Crystal & Symmetry & Theory & Structural energy difference relative to the Pca21 form [meV per atom] \\
\hline
cubic HfO$_{2}$ & Fm$\bar{3}$m & PBE & 61.73 \\